Calculated properties

When a (110) slab of tetragonal Sc5Co4Pd (P4/mmm) (thickness t = 6.5 Å) is calculated with DFT-HSE06, the E_vac − E_F is 3.82 eV. When orthorhombic CrPdAgAu (Pmmm) is calculated with DFT-r2SCAN, the magnetic moment is 1.07 μB/atom. When a neutral strontium monovacancy (14-fold site) in hexagonal Sr5InGa5 (P-6m2) (33-atom supercell, elemental reference states) is calculated with DFT-r2SCAN (remark: doubtful: it includes the strain energy of another functional's geometry), the defect formation enthalpy ΔH_f is 1.09 eV. We ran DFT-r2SCAN on the (11-20) surface of Cd4ZnSeTe4 (R3m) (8.9 Å film) and found that its ionisation energy is 5.62 eV. We ran optB86b-vdW on tetragonal YSc2InC (P4/mmm) and found that its calculated energy gap is 0.00 eV. When a (10-10) slab of hexagonal Ba2Ag3In6 (P-62m) (thickness t = 22.3 Å) is calculated with PET-OMAD-S (machine-learned potential), the surface energy σ is 0.63 J m-2. We ran r²SCAN+D3(BJ) on ScSbS3 (P21/m) and found that its calculated E_g (direct) is 1.191 eV. We ran DFT-PBEsol on a (001) slab of tetragonal RbReO4 (I41/a) (thickness t = 16.2 Å) and found that its EA is 3.27 eV. When Ca3Ni7Si2 (R-3m) is calculated with DFT-r2SCAN, the bulk modulus B is 108 GPa. When HfZrIr6Ge8 (Cm) is calculated with SCAN+rVV10 (remark: doubtful: it includes the strain energy of another functional's geometry), the mixing energy relative to ZrIr3Ge4 and HfIr3Ge4 in the Pm structure is 0.288 meV atom⁻¹. We ran DFT (LDA) on a (110) slab of cubic CsLiSeO4 (F-43m) (thickness t = 14.4 Å) and found that its calculated energy gap is 3.65 eV. We ran DFT-r2SCAN on a neutral oxygen self-interstitial in orthorhombic SrCaGa4O8 (Imm2) (28-atom supercell, elemental reference states) and found that its defect formation enthalpy ΔH_f is 1.23 eV. We ran DFT-HSE06 on a substitutional platinum impurity at the nickel site in cubic WNi3 (Pm-3n) (4.17% Pt substitution) and found that its DOS within ~0.4 eV of E_F is 0.338 states/eV per atom. We ran DFT-r2SCAN on a neutral chromium monovacancy in trigonal Ti2CrN3 (P-3m1) (48-atom supercell, elemental reference states) and found that its defect formation enthalpy ΔH_f is 1.36 eV. When a substitutional zinc impurity at the lithium site (site 2 of 2) in antifluorite Li6CoO4 (sublattice concentration 1/24) is calculated with PBEsol+DMFT, the largest screened d-shell local moment in the paramagnetic phase is 2.857 μ_B and the largest instantaneous d-shell moment m_inst is 2.883 μ_B. We ran SevenNet-0 (machine-learned potential) on a (100) slab of orthorhombic TiVO4 (Pmma) (thickness t = 5.7 Å) and found that its surface energy σ is 0.56 J m-2. When the (110) surface of Fe2Al (I41/amd) (5.0 Å film) is calculated with DFT-HSE06, the E_vac − E_F is 3.95 eV. When Pb substituting for Mg in Mg2LaPd (Cmcm) (1 in 12) is calculated with optPBE-vdW, the energy of substitution is -0.25 eV. We ran DFT-PBEsol on a (110) film of La3RhAu (about 12 Å thick (on the ordered crystal's own axes), with Lu for the outermost La) and found that its mean NN distance is 2.769 Å, its separation of the outermost nuclei along the surface normal is 9.696 Å and its nearest-neighbour separation between a substitutional atom and the host film is 2.607 Å. When a (010) slab of monoclinic LaPd2Sn2 (C2/m) (thickness t = 6.8 Å) is calculated with r²SCAN+SOC, the E_vac − E_F is 3.96 eV. When a sheet of Pt3NiO8 (R-3m) (2 layers) is calculated with vdW-DF2, the average electron effective mass is 2.72 mₑ. We ran DFT-r2SCAN on Ti3SiC (Pnma) and found that its mean atomic volume is 13.4 Å³ per atom. We ran SOGGA on Se substituting for C (site 1 of 2) in W2C (P-31m) (1 in 9) and found that its energy of substitution is 5.22 eV. When a (010) slab of orthorhombic MgSc6Cu5 (Cmmm) (thickness t = 20.8 Å) is calculated with DFT-r2SCAN, the calculated energy gap is 0.00 eV.